Computed values

At the r2SCAN+rVV10 shifted to the HSE06 gap level, CaLiNa2Cl5 (space group No. 36) shows a photon energy at which the direct absorption coefficient reaches 1 μm⁻¹ of 6.53 eV, a calculated energy difference ΔE (absorption onset minus band gap) of 0.09 eV, a photon energy at which the direct absorption coefficient reaches 10 μm⁻¹ of 7.19 eV, a direct absorption coefficient at 589 nm of 0.00 per μm and a theoretical maximum power conversion efficiency of a 0.5 μm thick solar cell from direct absorption of 0.0 %.
At the DFT-HSE06 level, ZnKP (space group No. 194) shows a calculated minimum direct band gap of 1.67 eV and a calculated electronic band gap E_g with SOC included of 1.65 eV.
At the r2SCAN+rVV10 level, Y5La3Se8 (space group No. 166) shows a shortest Y–Se bond length of 2.86 angstrom and a shortest La–Se bond length of 3.01 angstrom.
According to DFT-r2SCAN, LaRu2In2B (space group P4/mmm) has a La 5d PDOS at E_F (states/eV/La atom) of 0.41, a La 4f PDOS at E_F (states/eV/La atom) of 0.062, a Ru 4d PDOS at E_F (states/eV/Ru atom) of 0.44, an In 5s PDOS at E_F (states/eV/In atom) of 0.027, an In 5p PDOS at E_F (states/eV/In atom) of 0.16 and a B 2p PDOS at E_F (states/eV/B atom) of 0.053.
According to DFT-r2SCAN, Mo13Nb3 (space group No. 221) has a smallest molybdenum–molybdenum separation d_min of 2.73 angstrom and a shortest Nb–Mo bond length of 2.75 angstrom.
According to r2SCAN+U, VUF6 (space group No. 225) has a conduction-band effective mass of 24.00 mₑ.
At the r2SCAN+U level, Cr3Co3Sb2O16 (space group No. 1) shows an average Co Bader charge of 1.58 e, an average Cr Bader charge of 2.07 e, an average Sb Bader charge of 3.05 e and an average O Bader charge of -1.06 e.
At the DFT-r2SCAN level, Remeika phase Sn13Rh4La3 shows a 450 nm reflectance of 55 %, a 550 nm reflectance of 62 %, a 633 nm reflectance of 58 % and a 650 nm reflectance of 59 %.